DFT results

r²SCAN+rVV10 predicts that an antiparallel bilayer of GaSe-type AlSe in AbbA AccA stacking (site order: bottom to top, uppercase = anion) (remark: not checked against measurements) has a total energy relative to AbbA BaaB stacking of 59.60 meV per unit cell and an interlayer distance between facing atomic planes of 3.977 Å.